Simulation summary

## GaCu4La (Cmmm, No. 65)
PET-OMAD-S (machine-learned potential) results
ΔE_f: -0.22 eV/atom

## Zn6Se5S (P31m, No. 157)
PET-MAD-S 1.6 (machine-learned potential) results
ΔE_f: -0.89 eV/atom

## Ga2In2SbAs3 (Cm, No. 8)
PET-OMat-S (machine-learned potential) results
ΔE_f: -0.22 eV/atom

## ordered Sn0.1Ge0.1Si0.8 (R3m, No. 160)
DFT-r2SCAN results
ΔE_f: 0.07 eV/atom

## LaHO2 (P21/m, No. 11)
PBEsol+D3(BJ) results
remark: doubtful: it includes the strain energy of another functional's geometry
ΔE_f: -2.70 eV/atom

## ZrHfLa2Ge2 (Immm, No. 71)
DFT-r2SCAN results
ΔE_f: -0.69 eV/atom

## LiTlHfF6 (P312)
DFT-r2SCAN results
ΔE_f: -3.41 eV/atom

## AuS2Cl (C2221, No. 20)
vdW-DF3-opt2 results
ΔE_f: -0.25 eV/atom

## Al3CuNi2 (Cmmm, No. 65)
r2SCAN+rVV10 results
ΔE_f: -0.54 eV/atom

## AlScIn2As4 (R3m, No. 160)
rev-vdW-DF2 results
remark: doubtful: it includes the strain energy of another functional's geometry
ΔE_f: -0.40 eV/atom

## CaTl2Cl4 (C2/m)
DFT-r2SCAN results
ΔE_f: -1.85 eV/atom

## NiPtRu2 (P4mm, No. 99)
DFT (LDA) results
remark: doubtful: it includes the strain energy of another functional's geometry
ΔE_f: 0.04 eV/atom

## CaMgSn (P4/nmm)
DFT-PBEsol results
ΔE_f: -0.57 eV/atom

## Ag2CaSe2 (P-3m1, No. 164)
DFT-r2SCAN results
ΔE_f: -1.00 eV/atom

## CdMgSi2P4 (I-4, No. 82)
DFT-r2SCAN results
ΔE_f: -0.41 eV/atom

## W2GeC (P63/mmc, No. 194)
DFT-r2SCAN results
ΔE_f: 0.18 eV/atom